Computed values

amorphous Ge20Se71S9 was studied in r2SCAN+rVV10 (remark: a learned potential made the glass), where its constant-volume specific heat (harmonic approximation, 500 K) equals 0.331 J/g·K and its constant-volume specific heat (harmonic approximation, 600 K) equals 0.334 J/g·K.
Within r2SCAN+rVV10, non-crystalline Si65N25H10 (at.%, ρ = 2.243 g/cm³) (remark: a learned potential made the glass) is found to have a constant-volume specific heat (harmonic approximation, 500 K) of 0.940 J/g·K and a constant-volume specific heat (harmonic approximation, 600 K) of 0.987 J/g·K.